Compound	Space group	Method	Remark	Electronic DOS in a window of about ±0.4 eV centered on the Fermi energy [states/eV per atom]
cubic Ga2 Li1 Pd1	Pm3̄m	SCAN	-	0.289
rhombohedral Bi	R3̄m	DFT-PBEsol	doubtful	0.196